Simulation summary

According to DFT-PBEsol, InGa3P3Bi (space group R3m) (remark: without LO-TO splitting) has a top optical phonon of 352 cm⁻¹. According to DFT-PBEsol, YAlF6 (space group Fm-3m) (-1.5% biaxial strain in the (001) plane) (remark: without LO-TO splitting) has a top optical phonon of 680 cm⁻¹.